First-principles data

According to GGA-PBEsol, intermetallic MgHfIrAl in F-43m has an average ε_∞ of 18.22, a polarization-averaged long-wavelength refractive index of 4.269 and a refractive index difference n_e − n_o of 0.000.

At the r²SCAN level, intermetallic LiYRhBi in F-43m (remark: doubtful: the gap is so narrow that the bands may be inverted) shows an effective mass of electrons of 0.23 m0.

According to EV93, SrIn2S4 in I422 has an effective mass of electrons of 0.35 m0.

At the GGA-PBEsol level, HfTaInAl in P4mm shows a Voigt-Reuss-Hill Poisson ratio ν_VRH of 0.288, a polycrystalline longitudinal sound velocity of 4.413 km s⁻¹, an isotropic aggregate V_S of 2.407 km s⁻¹ and a Debye temperature from elastic wave velocities of 302.1 K.

At the HSE level, intermetallic Fe3Ga in Immm (+2% uniaxial strain along [010], other dimensions held) (remark: without LO-TO splitting) shows a highest Γ-point phonon frequency of 262 cm^-1.

At the GGA-PBEsol level, GaB2As2Sb in I-4m2 shows a crystal density of 5.606 g/cm3, a mean nearest-neighbour distance of 2.213 Å, an a-axis length of 3.675 Å, a lattice constant c of 15.92 Å and a B-site bond length averaged over the 4 nearest neighbours of 2.210 Å.

According to GGA-PBEsol, intermetallic CaNi3Al2 in P6/mmm has an E_f of -0.48 eV per atom.

According to r²SCAN, intermetallic HfPtPdZn in I-4m2 has an E_f of -0.85 eV per atom.

According to PET-OMat-S (machine-learned potential), intermetallic Sc2Co3Ga in R-3m (-0.5% uniaxial strain along [1-100]) has a total energy per atom referenced to zero strain of 0.163 meV per atom and a uniaxial tensile stress (negative in compression) of -0.711 GPa.

At the r2SCAN+D4 level, Cd2InPN4 in Pmn21 (on the lattice of Mg2InPN4) shows a calculated band gap of 1.20 eV.

At the HSE level, InAlPSb in Pmm2 (on the lattice of InGaPSb) shows a calculated direct band gap of 0.923 eV.

At the PET-OMat-S (machine-learned potential) level, Ge3Sn3S4Se2 in P3m1 shows a volume of 24.1 Å³ per atom.

According to r²SCAN, In3P2As in Pmn21 has an effective mass of electrons of 0.05 m0.

As measured, unstrained Co (hcp, P63/mmc) has a saturation moment per atom of 1.71 μB. According to PBEsol+SOC, hcp cobalt metal (+4.5% shear strain between [1-100] and [0001]) has a net magnetization of 1.57 Bohr magnetons per atom.

At the r²SCAN level, Ta in Im-3m (+6.75% shear strain between [110] and [001]) shows a mean nearest-neighbour distance of 2.771 Å, a d_min(Ta–first shell) of 2.771 Å and a distance from tantalum to the furthest atom in its first coordination sphere of 2.953 Å.

According to AK13, copper(I) arsenide (Cu3As) in Pm-3m has a calculated direct band gap of 1.550 eV.